First-principles data

[r²SCAN] Zn3Sb2 [No. 224] (remark: doubtful): density of states within about 0.2 eV of the Fermi level = 0.189 states/eV per atom
[GGA-PBE] TaVCN [R3m]: density of states within about 0.2 eV of the Fermi level = 0.416 states/eV per atom, mean Fermi velocity = 4.755 10⁵ m/s
[GGA-PBE] Fe3NiP4 [Pm]: density of states within about 0.2 eV of the Fermi level = 0.368 states/eV per atom
[GGA-PBEsol] ZrWMo [Imma], -0.5% biaxial strain in the (001) plane: density of states within about 0.2 eV of the Fermi level = 0.501 states/eV per atom, energy relative to the unstrained cell = 0.910 meV/atom, mean in-plane stress, positive in tension = -1.462 GPa
[PBE+SOC] TaGe2 [No. 139], on the lattice of WGe2: density of states within about 0.2 eV of the Fermi level = 0.263 states/eV per atom, mean Fermi velocity = 8.040 10⁵ m/s
[GGA-PBE] CoPtAl2 [No. 26], on the lattice of CoNiAl2: density of states within about 0.2 eV of the Fermi level = 0.533 states/eV per atom
[DFT-LDA] V6BiSb [P-6m2]: density of states within about 0.2 eV of the Fermi level = 0.906 states/eV per atom
[DFT-LDA] cubic ScN, +3.38% shear strain between [110] and [001]: density of states within about 0.2 eV of the Fermi level = 0.035 states/eV per atom, energy relative to the unstrained cell = 6.813 meV/atom, shear stress = 5.968 GPa
[GGA-PBEsol] HfTiV2Si4 [No. 6], +3% shear strain between [100] and [010]: density of states within about 0.2 eV of the Fermi level = 0.639 states/eV per atom, energy relative to the unstrained cell = 4.367 meV/atom, shear stress = 3.271 GPa
[vdW-DF] La2CoTiO6 [No. 123]: density of states within about 0.2 eV of the Fermi level = 0.144 states/eV per atom, spin polarisation near the Fermi level = 18.08 %
[GGA-PBEsol] K2PdH4 [No. 139]: density of states within about 0.2 eV of the Fermi level = 0.174 states/eV per atom
[GGA-PBEsol] CdPbSe2 [No. 99], at 2 GPa: density of states within about 0.2 eV of the Fermi level = 0.189 states/eV per atom, mean Fermi velocity = 4.761 10⁵ m/s
[LDA (VWN)] fcc Y [No. 225]: density of states within about 0.2 eV of the Fermi level = 1.451 states/eV per atom, mean Fermi velocity = 3.760 10⁵ m/s
[r²SCAN] ZnSnN2 [No. 46], on the lattice of ZnGeN2 (remark: doubtful): density of states within about 0.2 eV of the Fermi level = 0.072 states/eV per atom
[GGA-PBE] Ag3Cu3In2 [Pm]: density of states within about 0.2 eV of the Fermi level = 0.293 states/eV per atom
[r²SCAN+rVV10] ZrTe2 [No. 164], on the lattice of PtTe2: density of states within about 0.2 eV of the Fermi level = 0.305 states/eV per atom, mean Fermi velocity = 4.164 10⁵ m/s
[r²SCAN] CaCu5-type SrPt5: density of states within about 0.2 eV of the Fermi level = 0.536 states/eV per atom
[GGA-PBE] CuInO2 [P3m1]: density of states within about 0.2 eV of the Fermi level = 0.448 states/eV per atom, mean Fermi velocity = 1.865 10⁵ m/s
[GGA-PBE] TaZrTi2Si4 [No. 47]: density of states within about 0.2 eV of the Fermi level = 0.562 states/eV per atom
[vdW-DF-C09] WTiO4 [No. 187] (remark: doubtful): density of states within about 0.2 eV of the Fermi level = 0.135 states/eV per atom
[DFT-LDA] PdIr3SiGe3 [Pm], on the lattice of PdNi3SiGe3: density of states within about 0.2 eV of the Fermi level = 0.293 states/eV per atom
[rev-vdW-DF2] Ge2BiGaTe5 [No. 156], +3% uniaxial strain along [1-100], other dimensions held (remark: doubtful: the cells may differ in a second way, such as a distortion that only some of them made, so their differences needn't come from the stated change): density of states within about 0.2 eV of the Fermi level = 0.392 states/eV per atom, energy relative to the unstrained cell = 3.670 meV/atom
[GFN1-xTB (tight binding)] Si2CGe [No. 156], +1% biaxial strain in the (0001) plane: density of states within about 0.2 eV of the Fermi level = 0.158 states/eV per atom, mean Fermi velocity = 2.780 10⁵ m/s, energy relative to the unstrained cell = 1.996 meV/atom, mean in-plane stress, positive in tension = 1.802 GPa
[GGA-PBE] TaNbN2 [P-6m2], +2% uniaxial strain along [0001], other dimensions held: density of states within about 0.2 eV of the Fermi level = 0.054 states/eV per atom, energy relative to the unstrained cell = 9.926 meV/atom, uniaxial stress, positive in tension = 14.93 GPa